First-principles data

Calculations on intermetallic Ba2ZnBi2 (No. 36) with HSE yield a lattice constant a of 4.907 angstrom, a b-axis length of 18.34 angstrom, a c of 8.561 angstrom, a density of 6.534 g/cm3, a mean nearest-neighbour distance of 3.145 angstrom and an average distance between Bi and its 2 nearest neighbours of 2.966 angstrom. Calculations on CoNi (C2/m) with GGA-PBEsol yield a lattice constant a of 9.009 angstrom, a b-axis length of 2.442 angstrom, a c of 4.271 angstrom, a density of 9.419 g/cm3, a mean nearest-neighbour distance of 2.434 angstrom and a conventional unit cell angle β of 118.0 deg. With r²SCAN, we obtain for iridium cadmium silicide (Ir4Cd3Si) (No. 69) a lattice constant a of 6.184 angstrom, a b-axis length of 6.187 angstrom, a c of 13.02 angstrom, a density of 15.13 g/cm3, a mean nearest-neighbour distance of 2.678 angstrom and an average distance between Cd and its 8 nearest neighbours of 2.761 angstrom. Calculations on Y substituting for Dy in DyNi4Cd (F-43m) (1 in 4) with GGA-PBEsol (remark: not the ground state) yield a lattice constant a of 6.910 angstrom, an average of the 16 shortest interatomic distances from the doping site of 2.905 angstrom and a change in average atomic volume of 0.163 %. Calculations on Ta2O5 (Cmmm) with r²SCAN yield a lattice constant a of 3.838 angstrom, a b-axis length of 13.03 angstrom and a c of 3.858 angstrom. With r²SCAN, we obtain for Zn substituting for Ag in Au5Ag (P-6m2) (1 in 4) a lattice constant a of 2.897 angstrom, a c of 14.37 angstrom, an average of the 12 shortest interatomic distances from the doping site of 2.865 angstrom and a change in average atomic volume of -0.876 %. Calculations on intermetallic Zr2CoGa (No. 11) with r²SCAN yield a lattice constant a of 5.500 angstrom, a b-axis length of 3.830 angstrom, a c of 7.267 angstrom, a density of 7.202 g/cm3, a mean nearest-neighbour distance of 2.581 angstrom and a conventional unit cell angle β of 110.4 deg. With GGA-PBEsol, we obtain for intermetallic Ba2GaBi5 (No. 107) a lattice constant a of 6.924 angstrom and a c of 10.68 angstrom. Calculations on Sn2Ge5Se5Te2 (Imm2) with r²SCAN yield a lattice constant a of 4.025 angstrom, a b-axis length of 5.914 angstrom, a c of 30.78 angstrom, a density of 5.669 g/cm3, a mean nearest-neighbour distance of 2.703 angstrom and an average distance between Sn and its 4 nearest neighbours of 2.887 angstrom. Calculations on Ga5Al3P6As2 (No. 8) with r²SCAN yield a lattice constant a of 12.92 angstrom, a b-axis length of 3.900 angstrom and a c of 13.51 angstrom. With r²SCAN, we obtain for Br_{Se} in scandium selenide (Sc5Se4) (No. 87) (site fraction 1/12) a lattice constant a of 10.54 angstrom, a c of 3.756 angstrom, an average of the 6 shortest interatomic distances from the doping site of 2.841 angstrom and a change in average atomic volume of -0.062 %. Calculations on intermetallic La4Ir3Ga (No. 25) with r²SCAN yield a lattice constant a of 4.058 angstrom, a b-axis length of 4.434 angstrom and a c of 11.08 angstrom. With r²SCAN, we obtain for intermetallic NiSnBi (No. 166) a lattice constant a of 4.245 angstrom, a c of 26.88 angstrom, a density of 9.176 g/cm3, a mean nearest-neighbour distance of 2.636 angstrom and a minimum distance between any two atoms of 2.565 angstrom. Calculations on dinickel silicide (No. 59) with r²SCAN yield a lattice constant a of 2.705 angstrom, a b-axis length of 3.749 angstrom and a c of 6.378 angstrom. With r²SCAN, we obtain for As_{Ge} in barium rhodium germanide (BaRh2Ge2) (No. 139) (with 25% arsenic) a lattice constant a of 4.128 angstrom, a c of 12.69 angstrom, an average of the 4 shortest interatomic distances from the doping site of 2.420 angstrom and a change in average atomic volume of 1.154 %. With r²SCAN, we obtain for Sr_{Ca} in intermetallic CaSc2Pt3 (No. 123) (site fraction 1/4) a lattice constant a of 3.308 angstrom, a c of 10.45 angstrom, an average of the 14 shortest interatomic distances from the doping site of 3.268 angstrom and a change in average atomic volume of 1.463 %. With r²SCAN, we obtain for Cd_{Cu} in rhombohedral perovskite LaCuO3 (with 12.5% cadmium) a lattice constant a of 5.550 angstrom, a c of 13.28 angstrom, an average of the 6 shortest interatomic distances from the doping site of 2.151 angstrom and a change in average atomic volume of 3.077 %. With r²SCAN, we obtain for Sb_{S} (next to 4 Zn) in cadmium zinc sulfide (Cd2Zn3S5) (No. 8) (site fraction 1/15) a lattice constant a of 6.915 angstrom, a b-axis length of 19.98 angstrom, a c of 3.974 angstrom, an average of the 4 shortest interatomic distances from the doping site of 2.576 angstrom and a change in average atomic volume of 2.667 %. Calculations on Al_{Ni} in intermetallic MoRu2Ni (No. 123) (site fraction 1/8) with r²SCAN yield a lattice constant a of 3.840 angstrom, a c of 3.622 angstrom, an average of the 12 shortest interatomic distances from the doping site of 2.707 angstrom and a change in average atomic volume of 0.971 %. Calculations on Sc_{Ir} in A15 Mo3Ir (site fraction 1/8) with r²SCAN yield a lattice constant a of 4.989 angstrom, an average of the 12 shortest interatomic distances from the doping site of 2.820 angstrom and a change in average atomic volume of 0.975 %. Calculations on Hf_{Mo} in intermetallic Nb2MoCu (No. 123) (site fraction 1/8) with r²SCAN yield a lattice constant a of 3.280 angstrom, a c of 5.963 angstrom, an average of the 14 shortest interatomic distances from the doping site of 2.979 angstrom and a change in average atomic volume of 1.045 %. Calculations on intermetallic HfZrNb2Sn2 (No. 107) with r²SCAN yield a lattice constant a of 4.048 angstrom and a c of 15.43 angstrom. Calculations on a (001)-oriented slab of niobium (with a thickness of about 14 Å) with GGA-PBEsol yield a lattice constant a of 2.846 angstrom, a b-axis length of 5.259 angstrom, a mean nearest-neighbour distance of 2.723 angstrom and a vertical distance between the top and bottom atoms of 11.65 angstrom. With r²SCAN, we obtain for Sn_{Ga} in GaAl3BAs5 (No. 160) (site fraction 1/4) a lattice constant a of 3.927 angstrom, a c of 48.00 angstrom, an average of the 4 shortest interatomic distances from the doping site of 2.581 angstrom and a change in average atomic volume of 1.351 %.